{"formula": "YZnGa2Al", "sg": "I-4m2", "xc": "r2SCAN meta-GGA", "density of states at the Fermi level [per eV per atom]": 0.41}
{"formula": "HfTiAu6", "sg": "C2/m", "xc": "r2SCAN meta-GGA", "NN Au–Au separation [angstrom]": 2.85, "first-neighbor distance r(Ti–Au) [angstrom]": 2.85, "first-neighbor distance r(Hf–Au) [angstrom]": 2.89}
{"formula": "VSe2Br2", "sg": "P-1", "xc": "r²SCAN+rVV10 shifted to the HSE06 gap", "refractive index (589 nm, 9° from c)": 2.74, "RI (λ = 589 nm, close to the ac-plane normal)": 2.92, "refractive index at 589 nm for light polarized at 13° to a": 3.15}
{"formula": "InSn2Te4", "sg": "I-42d", "xc": "HSE06 hybrid DFT", "theoretical band-gap energy (incl. SOC) [eV]": 0.00}
{"formula": "Zr4Ir7Ge6", "sg": "Im-3m", "xc": "r2SCAN meta-GGA", "mean atomic volume [A^3/atom]": 16.1}
{"formula": "Li17Ag3Sn6", "sg": "P31m", "xc": "r2SCAN meta-GGA", "average Bader volume per Li atom [Å^3]": 4.0, "average Bader volume per Ag atom [Å^3]": 31.6, "average Bader volume per Sn atom [Å^3]": 52.2}
{"formula": "ZrRhIrSn", "sg": "F-43m", "xc": "r2SCAN meta-GGA", "ΔE_f [eV atom⁻¹]": -0.70}
{"formula": "CsRu(SO4)2", "sg": "R-3", "xc": "r²SCAN shifted to the HSE06 gap", "theoretical onset energy in excess of the band gap E_g [eV]": 0.07, "photon energy at which the direct absorption coefficient reaches 10 μm⁻¹ [eV]": 4.23, "α_direct at λ = 589 nm [per μm]": 0.00, "ideal solar conversion efficiency of a 0.5 micron thick PV cell without phonon-assisted absorption [%]": 4.0}